Q: What does r²SCAN+U give for Fe1 Mg1 O4 Sc1 (#74) (300 K)?
A: The frequency ω at which the normalized cumulative κ_L of 100 nm grains reaches 50% is 126 cm-1 and the frequency ω at which the normalized cumulative κ_L of 100 nm grains reaches 90% is 288 cm-1.

Task: estimate the r2SCAN meta-GGA result for Cd1 Cu2 S3 Se1 Sn1 (#8) (300 K).
Answer: cubic force at classical thermal amplitudes (% of harmonic) 23, percentage contribution of four-phonon processes to the scattering of heat-carrying phonons 18 and percent of lattice heat conduction due to interband phonon tunneling 2